| Formula | System | Method | Remark | Result |
|---|---|---|---|---|
| amorphous Al₂O₃ surface with an OH density of 7.2 nm⁻² | reaction O-H* + HfCl4 → O-HfCl3* + HCl at a full inhibitor layer of acetic acid (bound by AcOH + OH* → C2H3O2* + H2O; 5.4 per nm²), less one molecule per cell,, 1.11 nm² periodic slab, gas held at 10 Pa | transition-state theory on ωB97M-V//r2SCAN+rVV10 | not checked against measurements; one patch of a glass that a learned potential made; the reference layer relaxed to a lower form; the slab has a lower form; with estimated vibrations | Arrhenius activation energy of the reaction from the adsorbed state (250 °C) 1.94 eV; log10 of the rate constant of the reaction from the adsorbed state in s⁻¹ (250 °C) -5.6; log10 of the reaction probability per collision (250 °C) -5.2 |
| gaseous silicon difluoride (SiF2) | Si atom (bonded to 2 F), one molecule in free space | r2SCAN ΔSCF on r2SCAN+rVV10 geometries | - | core-level Si 2p3/2 binding energy (from the vacuum level, calibrated to one measured line) 110.20 eV; core-level Si 2p3/2 binding-energy shift (relative to Si bonded to 4 H in gaseous SiH4) 3.10 eV; initial-state part of the Si 2p3/2 shift (relative to Si bonded to 4 H in gaseous SiH4) 2.12 eV; final-state (screening) part of the Si 2p3/2 shift (relative to Si bonded to 4 H in gaseous SiH4) 0.98 eV |